Simulation summary

compound & space group & case & method & refractive index at 589 nm (for photon energies below the direct gap) & birefringence at 589 nm (if below the direct band gap) \\
\hline
LiF & Fm-3m & gap: HSE06, wavelength: 589, thickness: 500 & r2SCAN+rVV10 with independent particles and HSE06's gap, at 589 nm & 1.39 & 0.000 \\
ordered Sr$_{0.5}$Ca$_{0.5}$SO$_{4}$ & Pmmn, #59 & gap: HSE06, wavelength: 589, thickness: 500 & r2SCAN with independent particles and HSE06's gap, at 589 nm & 1.61 & 0.038 \\
Li$_{2}$Ni$_{23}$O$_{24}$ & P2/m, #10 & gap: HSE06, wavelength: 589, thickness: 500 & r2SCAN+U with independent particles and HSE06's gap, at 589 nm & 2.22 & 0.013 \\